Formula; Theory; Remark; Refractive index (1550 nm)
non-crystalline In18Ge50Te32 (at.%); r2SCAN with HSE06's shift; a learned potential made the glass; 4.874
non-crystalline Ge16Te22Se62 (at.%); r2SCAN with HSE06's shift; a learned potential made the glass; 2.894
non-crystalline Si26Se74 (at.%); r2SCAN with HSE06's shift; a learned potential made the glass; 2.151
non-crystalline As12Te88 (at.%); r2SCAN with HSE06's shift; a learned potential made the glass; 4.944
amorphous Sb20In18Te62; r2SCAN with HSE06's shift; a learned potential made the glass; 4.340
non-crystalline Ge19Si22As29Se30 (at.%); r2SCAN with HSE06's shift; a learned potential made the glass; 3.505
non-crystalline Ge20Sb19Te28Se33 (at.%); r2SCAN with HSE06's shift; a learned potential made the glass; 3.633
amorphous As31Sb7Ge5Se57; r2SCAN with HSE06's shift; a learned potential made the glass; 2.876
amorphous As27Ge13Se52S8; r2SCAN with HSE06's shift; a learned potential made the glass; 2.651
non-crystalline Ge18Sb19Te18Se45 (at.%); r2SCAN with HSE06's shift; a learned potential made the glass; 3.153
non-crystalline Ge14As8Te78 (at.%); r2SCAN with HSE06's shift; a learned potential made the glass; 4.467
non-crystalline Ge16As18P7Se59 (at.%); r2SCAN with HSE06's shift; a learned potential made the glass; 2.646
amorphous As24Ge22Sb22Te32; r2SCAN with HSE06's shift; a learned potential made the glass; 4.960
non-crystalline Ge16Sb23Se61 (at.%); r2SCAN with HSE06's shift; a learned potential made the glass; 2.895
amorphous Si30Ge12Te58; r2SCAN with HSE06's shift; a learned potential made the glass; 3.206
amorphous Sb22As18Se60; r2SCAN with HSE06's shift; a learned potential made the glass; 3.163
non-crystalline Ge10Te58Se22S10 (at.%); r2SCAN with HSE06's shift; a learned potential made the glass; 3.976
non-crystalline Ge46Te16Se38 (at.%); r2SCAN with HSE06's shift; a learned potential made the glass; 3.887
non-crystalline Ge28As21Se51 (at.%); r2SCAN with HSE06's shift; a learned potential made the glass; 2.908
non-crystalline Ge25Si9Se66 (at.%); r2SCAN with HSE06's shift; a learned potential made the glass; 2.344
non-crystalline Ge29Sb26Te18Se27 (at.%); r2SCAN with HSE06's shift; a learned potential made the glass; 4.505
amorphous Sb20In18Te52S10; r2SCAN with HSE06's shift; a learned potential made the glass; 3.890
non-crystalline Sb48Se52 (at.%); r2SCAN with HSE06's shift; a learned potential made the glass; 3.684
non-crystalline Ge24Te40Se36 (at.%); r2SCAN with HSE06's shift; a learned potential made the glass; 3.270